Simulation summary

When Al-substituted rutile TiO2 with interstitial lithium (8-f.u. supercell, 2 Al_Ti, 2 Li_i) (energetically most favorable arrangement found, stress-free (C2), referred to the ideal rutile cell with a ≤ b) is calculated with PBEsol on r²SCAN+rVV10 geometries (remark: this method missed its lab check), the optical permittivity along a is 5.34, the optical permittivity along b is 5.41 and the optical permittivity along c is 6.45.
When the 8-formula-unit SrTiO3 perovskite supercell with 7 Ba substituted for Sr (stress-free crystal modeled by one SQS with R3m symmetry, pseudocubic lattice constants a ≤ b ≤ c) is calculated with PBEsol on r²SCAN+rVV10 geometries (remark: this method missed its lab check), the optical permittivity along a is 5.98, the optical permittivity along b is 5.98 and the optical permittivity along c is 5.98.
We ran PBEsol on r²SCAN+rVV10 geometries on the perovskite polymorph of BaSnO3 ((111) film at 0% biaxial strain, space group Pm-3m, pseudocubic axes a ≤ b ≤ c) (remark: this method missed its lab check) and found that its optical permittivity along a is 4.95, its optical permittivity along b is 4.95 and its optical permittivity along c is 4.95.
When anatase TiO2:Pb (1 Pb replacing Ti, 1 O vacancy, 12-formula-unit cell) (stress-free P1 structure, lowest-energy arrangement identified, parent anatase axes, a ≤ b) is calculated with PBEsol on r²SCAN+rVV10 geometries (remark: this method missed its lab check; the anatase cell is partly reconstructed), the optical permittivity along a is 6.27, the optical permittivity along b is 6.53 and the optical permittivity along c is 5.88.
We ran PBEsol on r²SCAN+rVV10 geometries on N-substituted rutile TiO2 with interstitial hydrogen (16-f.u. supercell, 1 N_O, 1 H_i) (lowest in energy of the arrangements tried, relaxed to σij = 0, Cm space group, indexed on the ideal rutile cell with a ≤ b) (remark: this method missed its lab check; the rutile cell can't hold a distortion that may lower it) and found that its optical permittivity along a is 7.34, its optical permittivity along b is 7.41 and its optical permittivity along c is 8.77.
When anatase TiO2:Ga,W (2 Ga and 1 W at Ti sites, 16-formula-unit cell) (lowest-energy configuration found, relaxed to zero stress, space group P-4m2, parent anatase axes with a ≤ b) is calculated with LDA (remark: the same calculation in PBEsol on the r2SCAN+rVV10 structure missed its lab check), the optical permittivity along a is 6.43, the optical permittivity along b is 6.43 and the optical permittivity along c is 5.93.
We ran PBEsol on Ruddlesden-Popper Sr2ZrO4 (stress-free, space group P42/ncm, the ideal Ruddlesden-Popper cell's axes a ≤ b) (remark: the same calculation in PBEsol on the r2SCAN+rVV10 structure missed its lab check) and found that its optical permittivity along a is 4.22, its optical permittivity along b is 4.22 and its optical permittivity along c is 4.17.
We ran PBEsol on TiO2 with a rutile-type crystal structure ((110) film at +2% biaxial strain, space group Ima2, the ideal rutile cell's axes a ≤ b) (remark: the same calculation in PBEsol on the r2SCAN+rVV10 structure missed its lab check) and found that its optical permittivity along a is 6.97, its optical permittivity along b is 6.97 and its optical permittivity along c is 8.46.
When the perovskite polymorph of TbScO3 (Pnma phase, no external stress, a ≤ b ≤ c in pseudocubic notation) is calculated with LDA (remark: the same calculation in PBEsol on the r2SCAN+rVV10 structure missed its lab check), the optical permittivity along a is 4.65, the optical permittivity along b is 4.93 and the optical permittivity along c is 4.93.
When TiO2:Ta (rutile, 4 Ta_Ti and 1 V_Ti in 12 formula units) (lowest arrangement found, stress-free, space group Pmmm, the ideal rutile cell's axes a ≤ b) is calculated with LDA (remark: the same calculation in PBEsol on the r2SCAN+rVV10 structure missed its lab check; the rutile cell can't hold a distortion that may lower it), the optical permittivity along a is 6.55, the optical permittivity along b is 6.55 and the optical permittivity along c is 6.96.
When anatase TiO2:Er (2 Er replacing Ti, 1 O vacancy, 8-formula-unit cell) (stress-free P1 structure, lowest-energy arrangement identified, parent anatase axes, a ≤ b) is calculated with PBEsol (remark: the same calculation in PBEsol on the r2SCAN+rVV10 structure missed its lab check; the anatase cell is probably only metastable; the anatase cell is partly reconstructed), the optical permittivity along a is 5.21, the optical permittivity along b is 5.06 and the optical permittivity along c is 5.24.
When perovskite SrTiO3 with 2 La for Sr and 2 Ga for Ti in 8 formula units (one quasi-random cell, stress-free, space group Cm, pseudocubic axes a ≤ b ≤ c) is calculated with PBEsol (remark: the same calculation in PBEsol on the r2SCAN+rVV10 structure missed its lab check), the optical permittivity along a is 5.81, the optical permittivity along b is 5.78 and the optical permittivity along c is 5.78.